Calculated properties

We ran PBEsol with a finer k-mesh on r2SCAN+rVV10 geometries on a shorted capacitor of wurtzite AlN (0001) between Ru(0001) electrodes (8 cation planes thick, hcp Ru strained to fit the film, abrupt single-domain model, with 1/3 H added for each outermost cation at its top interface, at the top electrode) (remark: the same calculation in r2SCAN+rVV10 missed its lab check; sensitive to the k-mesh; includes any change in the interface's bonding) and found that its Φn(P away from electrode) − Φn(P toward electrode) is -0.01 eV.
We ran LDA on r2SCAN+rVV10 geometries on a shorted FeCAP made of (001)-oriented Pca21 Hf0.5Zr0.5O2 and W(110) electrodes (8 cation planes thick, ordered alloy, bcc W strained to fit the film, abrupt single-domain model, polarization counted from cubic fluorite, with Ti in place of all the outermost cations at its top interface, at the bottom electrode) (remark: the same calculation in r2SCAN+rVV10 missed its lab check; includes any change in the interface's bonding) and found that its Φn(P away from electrode) − Φn(P toward electrode) is -0.43 eV.
We ran PBEsol on r2SCAN+rVV10 geometries on a shorted capacitor of wurtzite Al0.67Sc0.33N (0001) between Pt(111) electrodes (8 cation planes thick, ordered alloy with zigzag chains of the rarer cation, fcc Pt strained to fit the film, abrupt single-domain model, with Ta in place of the metal of the electrode's first plane at its top interface, at the top electrode) (remark: the same calculation in r2SCAN+rVV10 missed its lab check; an electrode reconstructed; includes any change in the interface's bonding) and found that its Φn(P away from electrode) − Φn(P toward electrode) is -0.92 eV.
We ran r2SCAN+rVV10 on a shorted capacitor of polar (Pca21) HfO2 (001) between RhAl(110) electrodes (8 cation planes thick, CsCl-type RhAl strained to fit the film, abrupt single-domain model, polarization counted from cubic fluorite) (remark: this method missed its lab check; includes any change in the interface's bonding) and found that its Φn(P away from electrode) − Φn(P toward electrode) is -0.65 eV and its effective interfacial screening length is -0.047 Å.
We ran RPBE on r2SCAN+rVV10 geometries on the short-circuited Ag/PbZr0.5Ti0.5O3/Ag heterostructure (tetragonal P4mm film, all layers (001)-oriented) (16 cation planes thick, ending in (Zr,Ti)O2 below and PbO above, ordered alloy, fcc Ag strained to fit the film, single domain, at the bottom electrode) (remark: the same calculation in r2SCAN+rVV10 missed its lab check; sensitive to the k-mesh; an interface reacted; a band edge may be pinned at the Fermi level; includes any change in the interface's bonding) and found that its Φn(P away from electrode) − Φn(P toward electrode) is 1.60 eV.
We ran PBEsol on r2SCAN+rVV10 geometries on a zero-bias junction of FE Hf0.5Zr0.5O2(001) (Pca2_1) with Ti-terminated TiN(111) on both sides (8 cation planes thick, ordered alloy, rock-salt TiN strained to fit the film, abrupt single-domain model, polarization counted from cubic fluorite, with 1/2 O added for each outermost cation at its top interface, at the top electrode) (remark: the same calculation in r2SCAN+rVV10 missed its lab check; electrons in the film probably pin an interface's barrier; includes any change in the interface's bonding) and found that its Φn(P away from electrode) − Φn(P toward electrode) is 0.22 eV.
We ran LDA on r2SCAN+rVV10 geometries on a shorted FeCAP made of (111)-oriented Pca21 Hf0.5Zr0.5O2 and Ru(0001) electrodes (6 cation planes thick, ordered alloy, hcp Ru strained to fit the film, abrupt single-domain model, polarization counted from cubic fluorite, with Mo in place of the metal of the electrode's first plane at its top interface, at the bottom electrode) (remark: the same calculation in r2SCAN+rVV10 missed its lab check; includes any change in the interface's bonding) and found that its Φn(P away from electrode) − Φn(P toward electrode) is -0.25 eV.
We ran TASK on r2SCAN+rVV10 geometries on the short-circuited Pt/PbZr0.5Ti0.5O3/Pt heterostructure (tetragonal P4mm film, all layers (001)-oriented) (16 cation planes thick, ending in (Zr,Ti)O2 below and PbO above, ordered alloy, fcc Pt strained to fit the film, abrupt single-domain model, at the top electrode) (remark: the same calculation in r2SCAN+rVV10 missed its lab check; includes any change in the interface's bonding) and found that its Φn(P away from electrode) − Φn(P toward electrode) is 0.93 eV.
When a zero-bias junction of FE ZrO2(001) (Pca2_1) with N-terminated HfN(111) on both sides (single-domain slab with 8 cation planes, rock-salt-structured HfN strained to match it, abrupt contacts, P = 0 for cubic fluorite) is calculated with PBEsol on r2SCAN+rVV10 geometries (remark: the same calculation in r2SCAN+rVV10 missed its lab check; an electrode reconstructed; includes any change in the interface's bonding), the Φn(P away from electrode) − Φn(P toward electrode) is -0.15 eV.
When a shorted FeCAP made of (001)-oriented Pca21 ZrO2 and W(110) electrodes (8 cation planes thick, bcc W strained to fit the film, abrupt single-domain model, polarization counted from cubic fluorite, with 1/2 O removed and 1/2 F added for each outermost cation at its top interface, at the bottom electrode) is calculated with LDA on r2SCAN+rVV10 geometries (remark: the same calculation in r2SCAN+rVV10 missed its lab check; includes any change in the interface's bonding), the Φn(P away from electrode) − Φn(P toward electrode) is -0.31 eV.
When a zero-bias junction of FE Hf0.5Zr0.5O2(001) (Pca2_1) with Mo-terminated MoN(0001) on both sides (ferroelectric: ordered alloy, 8 cation layers, single domain, electrodes: NiAs-type MoN strained to the ferroelectric, interfaces: abrupt, polarization reference: cubic fluorite) is calculated with r2SCAN+rVV10 (remark: this method missed its lab check; the electrode is strained by up to 8.1%; includes any change in the interface's bonding), the Φn(P away from electrode) − Φn(P toward electrode) is -0.96 eV and the effective interfacial screening length is -0.064 Å.
When a shorted capacitor of tetragonal (P4mm) PbZr0.5Ti0.5O3 (001) between TiN(001) electrodes (16 cation planes thick, ending in (Zr,Ti)O2 below and PbO above, ordered alloy, rock-salt TiN strained to fit the film, abrupt single-domain model, at the bottom electrode) is calculated with spin-polarized r2SCAN+rVV10 on geometries relaxed without spin (remark: the same calculation in r2SCAN+rVV10 missed its lab check; the electrode is strained by up to 5.5%; sensitive to spin; carriers spilled into the film in r2SCAN+rVV10, so barriers and fields reflect a pinned band edge, not the interface; electrons in the film probably pin an interface's barrier; includes any change in the interface's bonding), the Φn(P away from electrode) − Φn(P toward electrode) is 0.53 eV.
We ran PBEsol with a finer k-mesh on r2SCAN+rVV10 geometries on a wurtzite-type Al0.67Sc0.33N(0001) capacitor with Ti-terminated TiN(111) electrodes at zero bias (8 cation planes thick, ordered alloy with zigzag chains of the rarer cation, rock-salt TiN strained to fit the film, single domain, with 1/3 O added for each outermost cation at its top interface, at the top electrode) (remark: the same calculation in r2SCAN+rVV10 missed its lab check; the electrode is strained by up to 5.6%; an interface reacted; sensitive to spin; carriers spilled into the film in r2SCAN+rVV10, so barriers and fields reflect a pinned band edge, not the interface; includes any change in the interface's bonding) and found that its Φn(P away from electrode) − Φn(P toward electrode) is -1.61 eV.
When a shorted capacitor of wurtzite Ga0.67Sc0.33N (0001) between N-ended VN(111) electrodes (8 cation planes thick, ordered alloy with zigzag chains of the rarer cation, rock-salt VN strained to fit the film, abrupt single-domain model) is calculated with r2SCAN+rVV10 (remark: this method missed its lab check; an electrode reconstructed; includes any change in the interface's bonding), the Φn(P away from electrode) − Φn(P toward electrode) is 0.36 eV and the effective interfacial screening length is 0.014 Å.
We ran TASK on r2SCAN+rVV10 geometries on a shorted FeCAP made of (001)-oriented Pca21 Hf0.5Zr0.5O2 and Mo(110) electrodes (8 cation planes thick, ordered alloy, bcc Mo strained to fit the film, single domain, polarization counted from cubic fluorite, with Si in place of all the outermost cations at its top interface, at the top electrode) (remark: the same calculation in r2SCAN+rVV10 missed its lab check; an interface reacted; includes any change in the interface's bonding) and found that its Φn(P away from electrode) − Φn(P toward electrode) is 0.79 eV.
When ferroelectric orthorhombic (Pca2_1) Hf0.5Zr0.5O2(001) sandwiched between short-circuited Co-terminated CoSi2(001) electrodes (film: 8 cation layers of ordered alloy, electrodes: fluorite-type CoSi2 strained to film, model: abrupt and single-domain, polarization reference: cubic fluorite) is calculated with PBEsol with a finer k-mesh on r2SCAN+rVV10 geometries (remark: the same calculation in r2SCAN+rVV10 missed its lab check; the electrode is strained by up to 5.1%; includes any change in the interface's bonding), the Φn(P away from electrode) − Φn(P toward electrode) is -1.45 eV.
We ran PBEsol on r2SCAN+rVV10 geometries on a shorted FeCAP made of (001)-oriented Pca21 Hf0.5Zr0.5O2 and Ir(111) electrodes (8 cation layers thick, ordered alloy, fcc Ir strained to match the film, abrupt interfaces, single domain, polarization relative to cubic fluorite) (remark: the same calculation in r2SCAN+rVV10 missed its lab check; the electrode is strained by up to 6.7%; includes any change in the interface's bonding) and found that its Φn(P away from electrode) − Φn(P toward electrode) is -0.44 eV.
We ran RPBE on r2SCAN+rVV10 geometries on FE HfO2(111) (Pca2_1) between (111)-oriented gold plates with no voltage across them (6-cation-layer monodomain film, abrupt interfaces, face-centered cubic gold strained to match, cubic fluorite as the polarization reference) (remark: the same calculation in r2SCAN+rVV10 missed its lab check; the electrode is strained by up to 7.7%; an electrode reconstructed; includes any change in the interface's bonding) and found that its Φn(P away from electrode) − Φn(P toward electrode) is 0.52 eV.
We ran PBEsol on r2SCAN+rVV10 geometries on a shorted FeCAP made of (001)-oriented Pca21 ZrO2 and Ti(0001) electrodes (thickness 8 cation layers, hcp-Ti strained to the film's in-plane lattice, single domain, abrupt interfaces, cubic fluorite as the polarization reference) (remark: the same calculation in r2SCAN+rVV10 missed its lab check; includes any change in the interface's bonding) and found that its Φn(P away from electrode) − Φn(P toward electrode) is 0.30 eV.
When a wurtzite-type Al0.75Y0.25N(0001) capacitor with Hf-terminated HfN(111) electrodes at zero bias (film thickness 8 cation planes, less abundant cation ordered in zigzag chains, rock-salt-structured HfN strained in-plane to match the film, atomically sharp interfaces, single-domain state) is calculated with r2SCAN+rVV10 (remark: this method missed its lab check; includes any change in the interface's bonding), the Φn(P away from electrode) − Φn(P toward electrode) is -0.50 eV and the effective interfacial screening length is -0.019 Å.